Computed values

crystal & space group & system & functional & result \\
\hline
Pr2Cd6O8(O2) & P2_1/c & - & r2SCAN meta-GGA & formation enthalpy -1.78 eV per atom \\
BiCu(CO3)2 & P63/mmc & - & r²SCAN+rVV10 & crystal density 4.56 g/cm3; E_hull (compound itself excluded from the hull) 251 meV per atom; cohesion energy 4.99 eV per atom \\
V2(CN2)N2 & Cmc2_1 & - & r2SCAN meta-GGA & crystal density 2.46 g/cm3; E_hull (compound itself excluded from the hull) 244 meV per atom; cohesion energy 5.69 eV per atom; DOS at the Fermi level 0.35 per eV per atom \\
Li5Cd4In2VS12 & P-4 & start: r²SCAN & derived from DFT (r²SCAN) & band gap of the r2SCAN starting point for G0W0 0.95 eV \\
Na4HgPdO3 & P4/mmm & double counting: following, bands: pbesol, kelvin: 600 & PBEsol+DMFT at 600 K, paramagnetic & DMFT spectral gap in the paramagnetic state 0.0 eV; DMFT mass enhancement 1.04; Sommerfeld coefficient γ per formula unit from DMFT 12.9 mJ/(mol K²); largest long-lived local moment of the paramagnet along a single axis from dynamical mean-field theory 0.11 μ_B; maximum DMFT instantaneous local moment √⟨m_z²⟩ 0.88 μ_B \\
MnSe & P4/nmm & - & r2SCAN meta-GGA & modulus of rigidity (G) 12 GPa; Young's modulus E 28 GPa \\
MgV2Se3 & P-6m2 & - & r²SCAN+rVV10 & formation enthalpy -1.18 eV per atom \\
SrHgPb & P6_3mc & - & r2SCAN meta-GGA & mean atomic volume 30.5 Å³/atom \\
SrY3HfN5 & Immm & - & r2SCAN meta-GGA & total magnetic moment per atom 0.00 Bohr magnetons per atom \\
MgMn2Te3 & I4/mmm & - & HSE06 hybrid DFT & calculated Eg (direct) 1.18 eV; calculated band gap including spin-orbit coupling 0.74 eV \\
ZrMn2Ru3 & P-3m1 & - & r2SCAN meta-GGA & crystal density 9.29 g/cm3; E_hull (compound itself excluded from the hull) 204 meV per atom; cohesion energy 5.29 eV per atom; DOS at the Fermi level 1.02 per eV per atom \\
BaLa2Se4 & I-42d & - & r2SCAN meta-GGA & modulus of rigidity (G) 29 GPa; Young's modulus E 73 GPa \\